DFT results

r2SCAN ΔSCF on r2SCAN+rVV10 geometries run on clean (111) surface of rhodium, surface Rh atom (bonded to 9 Rh, and to C of the adsorbate; level with the adsorbate-free surface's top heavy atom; one of 6 alike) beside reacted InMe3 (split into CH3In (on Rh) and 2 × CH3 (on Rh)), adsorption density 1.01 nm⁻² (remark: its lab check passed, but had no case like this; other products may be lower) finished: binding energy Eb of the rhodium 3d5/2 level with respect to the Fermi energy after calibration to one experimental line = 306.98 eV, Rh 3d5/2 relative binding energy (substrate line set to zero) = -0.24 eV, initial-state Rh 3d5/2 chemical shift referenced to the substrate signal = -0.31 eV, final-state contribution to the Rh 3d5/2 core-level shift relative to the substrate peak = 0.07 eV